Calculated properties

## GaInSeTe (R3m), Sb dopant on a Te site, 1/7 substitution
r2SCAN+D3(BJ) results
energy of substitution: 1.23 eV

## Sn5Ge3Si2 (Cm), Al substituting for Sn (next to 4 Sn), 1 in 15
MACE-MPA-0 (machine-learned potential) results
energy of substitution: 0.05 eV

## Li2AgSn (Fm-3m), Cd substituting for Sn, 1 in 8
DFT-LDA results
energy of substitution: 0.23 eV

## O8Ti3W (Cmmm), Bi dopant on a Ti site (site 1 of 2), 1/6 substitution
DFT-LDA results
remark: doubtful: it includes the strain energy of another functional's geometry
energy of substitution: 6.54 eV

## As3RbZn4 (P4/mmm), Te dopant on an As site (8-fold site), 1/12 substitution
DFT (PBEsol) results
remark: doubtful
energy of substitution: 0.45 eV

## marcasite-type P2Ru (Pnnm), Co dopant on a Ru site, 1/8 substitution
r2SCAN+rVV10 results
energy of substitution: 0.83 eV

## Al6PAs5 (Pm), Zn substituting for Al (site 5 of 6), 1 in 12
DFT-LDA results
energy of substitution: 1.39 eV

## C2NbSi (P6_3mc), Ga dopant on a Si site, 1/8 substitution
r2SCAN meta-GGA results
remark: doubtful: it includes the strain energy of another functional's geometry
energy of substitution: 0.57 eV

## TaNbSSe3 (P3m1), Sb substituting for Ta, 1 in 4
PBE+D3(BJ) results
energy of substitution: 3.51 eV

## B5CLa (P4mm), P dopant on a C site, 1/4 substitution
LAK results
remark: doubtful: it includes the strain energy of another functional's geometry
energy of substitution: 2.02 eV

## Rb3CsCl3I (Pm-3m), Se substituting for I, 1 in 4
RPBE results
remark: doubtful: it includes the strain energy of another functional's geometry
energy of substitution: 2.31 eV

## zinc-blende GeSi, B dopant on a Si site, 1/16 substitution
rev-vdW-DF2 results
remark: doubtful: it includes the strain energy of another functional's geometry
energy of substitution: 0.74 eV